Q: What does DFT-PBEsol give for cubic Fe<sub>13</sub>Ge<sub>3</sub> (iron germanide) in Pm-3m (+0.75% isotropic strain within the (001) plane)?
A: The net magnetization is 1.55 μB per atom.

Q: What does DFT-r2SCAN give for monoclinic V<sub>2</sub>MnSn<sub>5</sub>Si (vanadium manganese tin silicide) in C2 (+1.2% isotropic strain within the (001) plane)?
A: The net magnetization is 0.63 μB per atom.

Task: estimate the DFT-PBEsol result for tetragonal Rb<sub>2</sub>FeF<sub>5</sub> (rubidium iron fluoride) in P4/mmm (+3% uniaxial strain parallel to [001]).
Answer: net magnetization 0.00 μB per atom

Task: estimate the LAK result for trigonal CrTiSiC<sub>3</sub> in P3m1.
Answer: net magnetization 0.33 μB per atom

Q: What does DFT-PBEsol give for FeB-type MnB in Pnma (spin spiral with a rotation angle of 90°)?
A: The net magnetization is 0.00 μB per atom.
Experiment gives MnB (Pnma) a saturation moment per atom of 0.96 μB.

Task: estimate the DFT-HSE06 result for monoclinic Na<sub>3</sub>Mn<sub>2</sub>BiO<sub>6</sub> (sodium manganese bismuth oxide) in C2/m (under an applied pressure of 10 GPa).
Answer: net magnetization 0.00 μB per atom

Q: What does BEEF-vdW give for orthorhombic ScMnAl intermetallic in Imma?
A: The net magnetization is 0.00 μB per atom.

Q: What does r²SCAN+rVV10 give for beta-oxygen (O)?
A: The net magnetization is 1.00 μB per atom.

Task: estimate the AM05 result for tetragonal MnCo<sub>4</sub>Al<sub>5</sub> intermetallic in P4/mmm (keeping the MnCo<sub>4</sub>Ga<sub>5</sub> lattice).
Answer: net magnetization 0.24 μB per atom

Task: estimate the DFT-r2SCAN result for tetragonal MnPtCu<sub>2</sub> intermetallic in P4/mmm (under an applied pressure of 5 GPa).
Answer: net magnetization 1.16 μB per atom

Q: What does DFT-r2SCAN give for rhombohedral BaFeSb<sub>2</sub>O<sub>6</sub> in R3?
A: The net magnetization is 0.40 μB per atom.

Q: What does MGGAC give for rhombohedral Mn<sub>2</sub>S<sub>3</sub> (manganese sulfide) in R-3c?
A: The net magnetization is 0.00 μB per atom.

Task: estimate the DFT-r2SCAN result for cubic ZnCuAl<sub>4</sub>O<sub>8</sub> (zinc copper aluminum oxide) in F-43m (under an applied pressure of 8 GPa).
Answer: net magnetization 0.07 μB per atom

Task: estimate the rVV10 result for orthorhombic Fe<sub>2</sub>Te (iron telluride) in Cmcm.
Answer: net magnetization 0.02 μB per atom

Task: estimate the DFT-HSE06 result for orthorhombic CoPtO<sub>3</sub> (cobalt platinum oxide) in Cmmm.
Answer: net magnetization 0.40 μB per atom

Q: What does DFT-HSE06 give for monoclinic Fe<sub>2</sub>Co<sub>2</sub>Cu<sub>5</sub>Au<sub>3</sub> intermetallic in Cm?
A: The net magnetization is 0.87 μB per atom.

Task: estimate the AM05 result for triclinic Ba<sub>6</sub>FeCoC<sub>8</sub> (barium iron cobalt carbide) in P-1.
Answer: net magnetization 0.07 μB per atom

Task: estimate the DFT (LDA) result for orthorhombic Cr<sub>5</sub>Co<sub>3</sub> intermetallic in Cmmm.
Answer: net magnetization 0.13 μB per atom

Task: estimate the DFT-r2SCAN result for tetragonal ordered AmOBr<sub>0.5</sub>Cl<sub>0.5</sub> in P4mm (+3% isotropic strain within the (100) plane).
Answer: net magnetization 2.00 μB per atom

Q: What does DFT-HSE06 give for tetragonal Co<sub>2</sub>Pt<sub>4</sub>AuPd intermetallic in P4mm?
A: The net magnetization is 0.71 μB per atom.

Task: estimate the OFR2 result for tetragonal MnPt<sub>9</sub>Au<sub>2</sub> intermetallic in P4/mmm.
Answer: net magnetization 0.38 μB per atom

Task: estimate the DFT-r2SCAN result for tetragonal VPd<sub>5</sub>Te (vanadium palladium telluride) in P4/mmm (-0.75% uniaxial strain parallel to [001]).
Answer: net magnetization 0.00 μB per atom

Task: estimate the DFT-PBEsol result for cubic PuB<sub>12</sub> (plutonium boride) in Fm-3m (+3% uniaxial strain parallel to [001]).
Answer: net magnetization 0.32 μB per atom

Q: What does OFR2 give for hexagonal MnNi<sub>6</sub>Zn intermetallic in P-6m2 (uniaxial [1-100] strain of -3.6%, laterally clamped)?
A: The net magnetization is 0.76 μB per atom.